Relaxed structures from a DFT study of Sb on W's site at the ⟨100⟩ edge dislocation in W (Im-3m)

They can include metastable forms and reference structures, such as a clean host or a free molecule. Learned potentials proposed many of the starting structures, and made any amorphous part.

The defect in the dipole's cell (SbW587), relaxed in PBEsol with the first 376 atoms held:
588
Lattice="33.445 0 0 0.0809 31.2054 2.2307 0 0 8.9226" pbc="T T T"
W 2.45 0.112 2.232
W 5.795 0.27 2.232
W 12.425 0.322 2.232
W 9.115 0.389 2.233
W 0.664 2.185 2.232
W 3.999 2.333 2.232
W 14.274 2.309 2.232
W 7.396 2.539 2.232
W 10.779 2.627 2.232
W 19.402 4.161 2.232
W 29.096 4.163 2.231
W 16.137 4.323 2.232
W 32.348 4.284 2.231
W 2.171 4.414 2.232
W 12.809 4.541 2.233
W 5.481 4.56 2.232
W 8.957 4.834 2.232
W 21.084 6.326 2.231
W 24.266 6.288 2.231
W 27.449 6.329 2.231
W 17.896 6.437 2.232
W 30.641 6.422 2.231
W 0.392 6.541 2.232
W 14.69 6.59 2.232
W 3.595 6.667 2.232
W 11.393 6.681 2.233
W 6.807 6.814 2.232
W 22.718 8.534 2.231
W 25.854 8.534 2.232
W 19.59 8.608 2.232
W 28.993 8.598 2.231
W 16.487 8.743 2.232
W 32.126 8.707 2.232
W 1.792 8.837 2.232
W 13.454 8.913 2.232
W 4.85 8.987 2.232
W 7.802 9.185 2.233
W 10.563 9.183 2.232
W 21.205 10.814 2.231
W 24.3 10.77 2.231
W 27.401 10.803 2.231
W 18.135 10.932 2.232
W 30.495 10.9 2.231
W 0.12 11.032 2.232
W 15.109 11.109 2.232
W 3.159 11.185 2.232
W 12.132 11.34 2.232
W 6.156 11.366 2.233
W 9.147 11.52 2.232
W 22.769 13.034 2.231
W 25.846 13.027 2.231
W 19.71 13.134 2.232
W 28.918 13.105 2.231
W 31.969 13.237 2.232
W 16.683 13.304 2.232
W 1.557 13.392 2.232
W 13.679 13.516 2.232
W 4.576 13.559 2.232
W 7.603 13.698 2.233
W 10.657 13.694 2.232
W 30.408 15.446 2.232
W 18.22 15.505 2.232
W 33.437 15.603 2.232
W 15.21 15.702 2.232
W 3.022 15.76 2.233
W 6.063 15.893 2.233
W 9.124 15.944 2.233
W 12.184 15.875 2.233
W 1.46 17.969 2.232
W 4.512 18.101 2.233
W 13.72 18.072 2.232
W 7.584 18.179 2.233
W 10.661 18.172 2.233
W 2.935 20.306 2.233
W 6.028 20.403 2.233
W 9.13 20.437 2.233
W 12.224 20.392 2.233
W 4.436 22.608 2.233
W 7.576 22.673 2.232
W 10.712 22.672 2.233
W 2.789 24.784 2.233
W 5.981 24.877 2.233
W 9.164 24.918 2.233
W 12.345 24.88 2.233
W 4.334 27.044 2.233
W 7.571 27.131 2.233
W 10.794 27.138 2.233
W 2.628 29.161 2.232
W 5.926 29.295 2.233
W 12.462 29.318 2.232
W 9.198 29.371 2.233
W 0.782 0.036 4.463
W 4.119 0.189 4.463
W 14.101 0.205 4.463
W 7.46 0.346 4.463
W 10.766 0.388 4.463
W 32.454 2.115 4.462
W 15.971 2.182 4.463
W 2.324 2.257 4.463
W 5.684 2.424 4.463
W 12.457 2.529 4.462
W 9.075 2.605 4.463
W 21.022 4.102 4.462
W 27.475 4.113 4.462
W 17.77 4.238 4.462
W 30.719 4.221 4.462
W 0.532 4.348 4.462
W 14.488 4.428 4.463
W 3.808 4.481 4.462
W 7.179 4.674 4.463
W 10.594 4.912 4.462
W 22.674 6.297 4.462
W 25.855 6.3 4.462
W 19.489 6.374 4.462
W 29.042 6.37 4.462
W 16.29 6.512 4.463
W 32.237 6.48 4.462
W 1.988 6.603 4.462
W 5.187 6.731 4.463
W 13.061 6.655 4.463
W 8.479 6.904 4.462
W 24.284 8.525 4.462
W 21.151 8.563 4.462
W 27.423 8.559 4.462
W 30.56 8.65 4.462
W 18.032 8.67 4.462
W 0.24 8.77 4.463
W 14.951 8.826 4.463
W 3.329 8.908 4.463
W 11.968 9.009 4.462
W 6.335 9.067 4.464
W 9.197 9.36 4.463
W 22.75 10.782 4.462
W 25.85 10.777 4.462
W 28.95 10.845 4.462
W 19.666 10.865 4.462
W 16.614 11.014 4.463
W 32.033 10.962 4.462
W 1.644 11.107 4.463
W 13.614 11.212 4.463
W 4.661 11.273 4.463
W 7.637 11.475 4.463
W 10.658 11.481 4.463
W 24.307 13.019 4.462
W 21.236 13.073 4.462
W 27.384 13.057 4.462
W 18.192 13.211 4.462
W 30.446 13.166 4.462
W 0.043 13.313 4.463
W 15.179 13.408 4.463
W 3.068 13.475 4.463
W 6.085 13.639 4.463
W 12.176 13.619 4.463
W 9.13 13.722 4.463
W 31.923 15.524 4.463
W 16.715 15.603 4.463
W 1.507 15.683 4.463
W 4.54 15.831 4.463
W 13.7 15.797 4.463
W 7.59 15.933 4.464
W 10.656 15.926 4.463
W 33.387 17.894 4.463
W 2.984 18.04 4.463
W 15.238 17.995 4.463
W 12.194 18.133 4.463
W 6.046 18.15 4.464
W 9.123 18.187 4.464
W 1.396 20.244 4.463
W 13.764 20.341 4.463
W 4.48 20.361 4.463
W 7.579 20.429 4.463
W 10.68 20.424 4.464
W 2.869 22.557 4.463
W 6.007 22.647 4.463
W 12.279 22.643 4.463
W 9.146 22.681 4.463
W 4.387 24.836 4.464
W 7.574 24.906 4.463
W 10.756 24.91 4.463
W 2.711 26.986 4.463
W 5.955 27.093 4.463
W 9.185 27.148 4.463
W 12.408 27.104 4.463
W 0.975 29.091 4.463
W 4.28 29.231 4.463
W 14.113 29.237 4.463
W 7.566 29.345 4.463
W 10.829 29.363 4.463
W 2.45 0.112 6.693
W 5.795 0.27 6.694
W 12.425 0.322 6.694
W 9.115 0.389 6.694
W 0.664 2.185 6.693
W 3.999 2.333 6.693
W 14.274 2.309 6.694
W 7.396 2.539 6.694
W 10.779 2.627 6.694
W 19.402 4.161 6.693
W 29.096 4.163 6.693
W 16.137 4.323 6.693
W 32.348 4.284 6.693
W 2.171 4.414 6.693
W 12.809 4.541 6.694
W 5.481 4.56 6.694
W 8.957 4.834 6.694
W 21.084 6.326 6.693
W 24.266 6.288 6.693
W 27.449 6.329 6.693
W 17.896 6.437 6.693
W 30.641 6.422 6.693
W 0.392 6.541 6.693
W 14.69 6.59 6.693
W 3.595 6.667 6.693
W 11.393 6.681 6.694
W 6.807 6.814 6.693
W 22.718 8.534 6.693
W 25.854 8.534 6.693
W 19.59 8.608 6.693
W 28.993 8.598 6.693
W 16.487 8.743 6.693
W 32.126 8.707 6.693
W 1.792 8.837 6.693
W 13.454 8.913 6.693
W 4.85 8.987 6.694
W 7.802 9.185 6.694
W 10.563 9.183 6.694
W 21.205 10.814 6.693
W 24.3 10.77 6.692
W 27.401 10.803 6.693
W 18.135 10.932 6.693
W 30.495 10.9 6.693
W 0.12 11.032 6.693
W 15.109 11.109 6.693
W 3.159 11.185 6.693
W 12.132 11.34 6.693
W 6.156 11.366 6.694
W 9.147 11.52 6.694
W 22.769 13.034 6.693
W 25.846 13.027 6.693
W 19.71 13.134 6.693
W 28.918 13.105 6.693
W 31.969 13.237 6.693
W 16.683 13.304 6.693
W 1.557 13.392 6.693
W 13.679 13.516 6.694
W 4.576 13.559 6.694
W 7.603 13.698 6.694
W 10.657 13.694 6.694
W 30.408 15.446 6.693
W 18.22 15.505 6.693
W 33.437 15.603 6.694
W 15.21 15.702 6.693
W 3.022 15.76 6.694
W 6.063 15.893 6.694
W 9.124 15.944 6.694
W 12.184 15.875 6.694
W 1.46 17.969 6.694
W 4.512 18.101 6.694
W 13.72 18.072 6.694
W 7.584 18.179 6.694
W 10.661 18.172 6.694
W 2.935 20.306 6.694
W 6.028 20.403 6.694
W 9.13 20.437 6.694
W 12.224 20.392 6.694
W 4.436 22.608 6.694
W 7.576 22.673 6.694
W 10.712 22.672 6.694
W 2.789 24.784 6.694
W 5.981 24.877 6.694
W 9.164 24.918 6.694
W 12.345 24.88 6.694
W 4.334 27.044 6.694
W 7.571 27.131 6.694
W 10.794 27.138 6.694
W 2.628 29.161 6.694
W 5.926 29.295 6.694
W 12.462 29.318 6.694
W 9.198 29.371 6.694
W 0.782 0.036 8.924
W 4.119 0.189 8.924
W 14.101 0.205 8.925
W 7.46 0.346 8.925
W 10.766 0.388 8.925
W 32.454 2.115 8.924
W 15.971 2.182 8.924
W 2.324 2.257 8.924
W 5.684 2.424 8.925
W 12.457 2.529 8.924
W 9.075 2.605 8.925
W 21.022 4.102 8.924
W 27.475 4.113 8.924
W 17.77 4.238 8.924
W 30.719 4.221 8.924
W 0.532 4.348 8.924
W 14.488 4.428 8.925
W 3.808 4.481 8.924
W 7.179 4.674 8.924
W 10.594 4.912 8.924
W 22.674 6.297 8.924
W 25.855 6.3 8.924
W 19.489 6.374 8.924
W 29.042 6.37 8.923
W 16.29 6.512 8.924
W 32.237 6.48 8.924
W 1.988 6.603 8.924
W 5.187 6.731 8.925
W 13.061 6.655 8.925
W 8.479 6.904 8.924
W 24.284 8.525 8.924
W 21.151 8.563 8.924
W 27.423 8.559 8.924
W 30.56 8.65 8.924
W 18.032 8.67 8.924
W 0.24 8.77 8.924
W 14.951 8.826 8.924
W 3.329 8.908 8.924
W 11.968 9.009 8.924
W 6.335 9.067 8.925
W 9.196 9.36 8.925
W 22.75 10.782 8.924
W 25.85 10.777 8.924
W 28.95 10.845 8.924
W 19.666 10.865 8.924
W 16.614 11.014 8.925
W 32.033 10.962 8.924
W 1.644 11.107 8.925
W 13.614 11.212 8.924
W 4.661 11.273 8.925
W 7.637 11.475 8.925
W 10.658 11.481 8.925
W 24.307 13.019 8.924
W 21.236 13.073 8.924
W 27.384 13.057 8.924
W 18.192 13.211 8.924
W 30.446 13.166 8.924
W 0.043 13.313 8.925
W 15.179 13.408 8.924
W 3.068 13.475 8.924
W 6.085 13.639 8.925
W 12.176 13.619 8.925
W 9.13 13.722 8.925
W 31.923 15.524 8.924
W 16.715 15.603 8.924
W 1.507 15.683 8.924
W 4.54 15.831 8.924
W 13.7 15.797 8.924
W 7.59 15.933 8.924
W 10.656 15.926 8.924
W 33.387 17.894 8.923
W 2.984 18.04 8.924
W 15.238 17.995 8.924
W 12.194 18.133 8.924
W 6.046 18.15 8.924
W 9.123 18.187 8.924
W 1.396 20.244 8.924
W 13.764 20.341 8.924
W 4.48 20.361 8.924
W 7.579 20.429 8.924
W 10.68 20.424 8.924
W 2.869 22.557 8.924
W 6.007 22.647 8.924
W 12.279 22.643 8.924
W 9.146 22.681 8.924
W 4.387 24.836 8.924
W 7.574 24.906 8.924
W 10.756 24.91 8.924
W 2.711 26.986 8.924
W 5.955 27.093 8.924
W 9.185 27.148 8.924
W 12.408 27.104 8.924
W 0.975 29.091 8.924
W 4.28 29.231 8.924
W 14.113 29.237 8.924
W 7.566 29.345 8.924
W 10.829 29.363 8.924
W 15.818 0.065 2.232
W 24.235 1.841 2.231
W 20.966 1.904 2.231
W 27.504 1.908 2.231
W 30.799 2.042 2.232
W 17.652 2.073 2.232
W 22.638 4.072 2.231
W 25.862 4.076 2.231
W 21.247 15.332 2.231
W 24.306 15.262 2.231
W 27.368 15.312 2.231
W 22.776 17.514 2.23
W 25.829 17.505 2.231
W 28.857 17.642 2.231
W 19.753 17.688 2.231
W 31.875 17.812 2.232
W 16.747 17.901 2.232
W 24.293 19.688 2.229
W 27.285 19.828 2.233
W 21.303 19.857 2.228
W 30.278 20.015 2.232
W 18.321 20.091 2.232
W 33.313 20.174 2.232
W 15.294 20.273 2.232
W 22.875 21.994 2.228
W 28.602 22.213 2.232
W 19.975 22.279 2.232
W 31.647 22.367 2.233
W 1.307 22.5 2.233
W 16.94 22.459 2.232
W 13.839 22.598 2.233
W 26.646 24.381 2.236
W 29.853 24.535 2.23
W 18.729 24.611 2.231
W 33.042 24.667 2.235
W 15.533 24.77 2.232
W 27.952 26.626 2.234
W 20.633 26.653 2.25
W 31.258 26.791 2.233
W 1.082 26.924 2.232
W 17.302 26.883 2.233
W 14.03 27.046 2.231
W 22.623 28.629 2.24
W 26.004 28.647 2.223
W 19.163 28.907 2.235
W 29.422 28.865 2.232
W 32.761 29.021 2.232
W 15.775 29.137 2.232
W 24.311 30.827 2.228
W 20.991 30.918 2.237
W 27.625 30.923 2.23
W 17.602 31.148 2.232
W 30.974 31.092 2.232
W 25.672 21.989 2.254
W 21.978 24.449 2.278
W 24.354 26.41 2.259
W 22.603 1.855 4.462
W 25.867 1.859 4.462
W 19.313 1.98 4.46
W 29.147 1.971 4.462
W 24.248 4.061 4.462
W 22.774 15.28 4.462
W 25.84 15.27 4.462
W 19.73 15.408 4.462
W 28.89 15.371 4.462
W 24.302 17.483 4.462
W 21.257 17.584 4.462
W 27.348 17.561 4.462
W 30.365 17.727 4.462
W 18.252 17.795 4.462
W 22.783 19.721 4.462
W 25.797 19.724 4.462
W 28.777 19.924 4.462
W 19.818 19.981 4.462
W 31.79 20.098 4.462
W 16.815 20.188 4.462
W 24.236 21.864 4.463
W 27.105 22.115 4.462
W 21.458 22.156 4.463
W 30.104 22.295 4.463
W 18.473 22.371 4.462
W 33.191 22.436 4.463
W 15.396 22.536 4.463
W 24.935 24.325 4.463
W 20.357 24.517 4.462
W 28.212 24.463 4.462
W 31.436 24.602 4.463
W 1.19 24.728 4.463
W 17.138 24.692 4.462
W 13.94 24.834 4.463
W 22.698 26.388 4.463
W 26.214 26.543 4.462
W 29.607 26.717 4.462
W 18.959 26.777 4.462
W 32.894 26.86 4.463
W 15.663 26.969 4.463
W 24.324 28.623 4.461
W 20.939 28.724 4.462
W 27.73 28.773 4.462
W 31.098 28.946 4.462
W 17.461 29.027 4.462
W 22.656 30.848 4.462
W 25.966 30.856 4.462
W 19.315 31.02 4.462
W 29.302 31.01 4.462
W 32.643 31.168 4.462
W 21.978 24.45 6.645
W 15.818 0.064 6.694
W 24.236 1.842 6.692
W 20.966 1.903 6.693
W 27.503 1.906 6.693
W 30.798 2.042 6.693
W 17.65 2.076 6.693
W 22.638 4.073 6.693
W 25.862 4.075 6.693
W 21.247 15.332 6.693
W 24.306 15.261 6.693
W 27.368 15.312 6.693
W 22.776 17.514 6.694
W 25.829 17.505 6.693
W 28.857 17.642 6.694
W 19.753 17.688 6.694
W 31.875 17.813 6.692
W 16.747 17.901 6.693
W 24.293 19.688 6.696
W 27.285 19.829 6.691
W 21.303 19.856 6.697
W 30.278 20.015 6.693
W 18.321 20.091 6.693
W 33.313 20.174 6.693
W 15.294 20.273 6.693
W 22.874 21.993 6.697
W 25.672 21.99 6.67
W 28.602 22.213 6.693
W 19.976 22.279 6.693
W 31.647 22.367 6.693
W 1.307 22.5 6.693
W 16.94 22.459 6.694
W 13.838 22.598 6.693
W 26.647 24.382 6.689
W 29.853 24.535 6.694
W 18.729 24.61 6.695
W 33.042 24.667 6.691
W 15.533 24.77 6.693
W 24.357 26.412 6.664
W 27.953 26.626 6.689
W 20.631 26.654 6.674
W 31.258 26.791 6.692
W 1.082 26.924 6.693
W 17.302 26.883 6.693
W 14.029 27.046 6.694
W 22.622 28.629 6.684
W 26.004 28.648 6.7
W 19.162 28.907 6.689
W 29.422 28.865 6.692
W 32.761 29.021 6.693
W 15.775 29.137 6.693
W 24.31 30.827 6.695
W 20.992 30.919 6.687
W 27.625 30.923 6.694
W 17.602 31.148 6.692
W 30.974 31.092 6.693
W 22.603 1.855 8.923
W 25.867 1.859 8.923
W 19.313 1.98 8.925
W 29.147 1.971 8.924
W 24.248 4.061 8.923
W 22.774 15.282 8.924
W 25.84 15.272 8.923
W 19.731 15.41 8.923
W 28.891 15.372 8.923
W 24.302 17.487 8.923
W 21.26 17.591 8.923
W 27.347 17.564 8.923
W 30.365 17.729 8.924
W 18.251 17.798 8.924
W 22.797 19.745 8.924
W 25.795 19.73 8.923
W 28.775 19.931 8.924
W 19.82 19.989 8.924
W 31.79 20.097 8.924
W 16.815 20.19 8.924
W 24.299 21.932 8.923
W 27.12 22.117 8.923
W 21.468 22.161 8.924
W 30.12 22.289 8.924
W 18.472 22.37 8.924
W 33.196 22.437 8.924
W 15.395 22.537 8.924
W 20.342 24.507 8.923
W 28.267 24.45 8.924
Sb 24.263 24.572 8.921
W 31.445 24.6 8.924
W 1.194 24.728 8.924
W 17.14 24.694 8.924
W 13.94 24.834 8.924
W 22.308 26.532 8.923
W 26.302 26.491 8.924
W 29.618 26.719 8.924
W 18.967 26.78 8.924
W 32.896 26.858 8.924
W 15.666 26.969 8.924
W 24.301 28.59 8.923
W 20.871 28.781 8.923
W 27.728 28.762 8.923
W 31.097 28.948 8.924
W 17.464 29.027 8.924
W 22.654 30.845 8.923
W 25.962 30.849 8.923
W 19.299 31.035 8.923
W 29.301 31.01 8.924
W 32.643 31.168 8.924
